Within LDA, CrTi5 (space group P4/mmm) is found to have a mean density of states in a window of roughly ±0.2 eV centred on E_F of 1.814 states/eV per atom.